Simulation summary

When Mg2RuB2 (space group P4/mbm) is calculated with r²SCAN, the volume per atom is 11.7 A^3/atom.
We ran r²SCAN+rVV10 on orthorhombic Fe2Ca3O5Br2 (space group Imm2, No. 44) and found that its maximum local magnetic moment is 3.59 μ_B, its μ_0M is 0.00 T and its energy of the lowest non-ferromagnetic order relative to the ferromagnetic state is -356 meV per magnetic atom.